Simulation summary

According to DFT (r2SCAN), YNi₂Zn₄ intermetallic [P4₂/mnm] has a volume-normalised absorption cross-section of a small spherical particle in water over 400–700 nm of 16 μm²/μm³ and a volume-normalised absorption cross-section of a small spherical particle in water over 700–1350 nm of 4.6 μm²/μm³.
At the DFT (r2SCAN) level, titanium niobium boride (TiNb₂B₂) [P4/mbm] shows a volume-normalised absorption cross-section of a small spherical particle in water over 400–700 nm of 13 μm²/μm³ and a volume-normalised absorption cross-section of a small spherical particle in water over 700–1350 nm of 5.6 μm²/μm³.
At the DFT (r2SCAN) level, thorium indium hydride (ThInH) [Cmcm] shows a volume-normalised absorption cross-section of a small spherical particle in water over 400–700 nm of 16 μm²/μm³ and a volume-normalised absorption cross-section of a small spherical particle in water over 700–1350 nm of 4.9 μm²/μm³.
According to DFT (r2SCAN), YPdAg intermetallic [I4mm] has a volume-normalised absorption cross-section of a small spherical particle in water over 400–700 nm of 22 μm²/μm³ and a volume-normalised absorption cross-section of a small spherical particle in water over 700–1350 nm of 7.1 μm²/μm³.
According to DFT (r2SCAN), Ta3GeC [Cmcm] has a volume-normalised absorption cross-section of a small spherical particle in water over 400–700 nm of 13 μm²/μm³ and a volume-normalised absorption cross-section of a small spherical particle in water over 700–1350 nm of 3.9 μm²/μm³.
According to DFT (r2SCAN), Sr₃Ag₁₁ intermetallic [Immm] has a volume-normalised absorption cross-section of a small spherical particle in water over 400–700 nm of 36 μm²/μm³ and a volume-normalised absorption cross-section of a small spherical particle in water over 700–1350 nm of 3.8 μm²/μm³.
At the DFT (r2SCAN) level, shandite-type Pd₃Pb₂S₂ shows a volume-normalised absorption cross-section of a small spherical particle in water over 400–700 nm of 15 μm²/μm³ and a volume-normalised absorption cross-section of a small spherical particle in water over 700–1350 nm of 5.3 μm²/μm³.
At the DFT (r2SCAN) level, palladium gold phosphide (Pd₃AuP₈) [R-3] shows a volume-normalised absorption cross-section of a small spherical particle in water over 400–700 nm of 8.7 μm²/μm³ and a volume-normalised absorption cross-section of a small spherical particle in water over 700–1350 nm of 2.7 μm²/μm³.
At the DFT (r2SCAN) level, Ti₅Ru₄In intermetallic [P4/mmm] shows a volume-normalised absorption cross-section of a small spherical particle in water over 400–700 nm of 7.8 μm²/μm³ and a volume-normalised absorption cross-section of a small spherical particle in water over 700–1350 nm of 3.3 μm²/μm³.
According to DFT (r2SCAN), Ca₂RuSn₂ intermetallic [C2/m] has a volume-normalised absorption cross-section of a small spherical particle in water over 400–700 nm of 20 μm²/μm³ and a volume-normalised absorption cross-section of a small spherical particle in water over 700–1350 nm of 6.7 μm²/μm³.
According to DFT (r2SCAN), SrLaAu2Ge2 [Imm2] has a volume-normalised absorption cross-section of a small spherical particle in water over 400–700 nm of 21 μm²/μm³ and a volume-normalised absorption cross-section of a small spherical particle in water over 700–1350 nm of 5.6 μm²/μm³.
According to DFT (r2SCAN), yttrium molybdenum carbide (Y₂MoC₂) [P4₂/mnm] has a volume-normalised absorption cross-section of a small spherical particle in water over 400–700 nm of 16 μm²/μm³ and a volume-normalised absorption cross-section of a small spherical particle in water over 700–1350 nm of 5.9 μm²/μm³.
According to DFT (r2SCAN), SrCa₂Rh intermetallic [Cmcm] has a volume-normalised absorption cross-section of a small spherical particle in water over 400–700 nm of 30 μm²/μm³ and a volume-normalised absorption cross-section of a small spherical particle in water over 700–1350 nm of 7.5 μm²/μm³.
According to DFT (r2SCAN), Mg₂AgIn₂ intermetallic [Amm2] has a volume-normalised absorption cross-section of a small spherical particle in water over 400–700 nm of 6.6 μm²/μm³ and a volume-normalised absorption cross-section of a small spherical particle in water over 700–1350 nm of 2.4 μm²/μm³.
At the DFT (r2SCAN) level, Nb3PdCu [I4mm] shows a volume-normalised absorption cross-section of a small spherical particle in water over 400–700 nm of 10 μm²/μm³ and a volume-normalised absorption cross-section of a small spherical particle in water over 700–1350 nm of 4.0 μm²/μm³.
According to DFT (r2SCAN), YHf4Zn5 [P4/mmm] has a volume-normalised absorption cross-section of a small spherical particle in water over 400–700 nm of 14 μm²/μm³ and a volume-normalised absorption cross-section of a small spherical particle in water over 700–1350 nm of 4.0 μm²/μm³.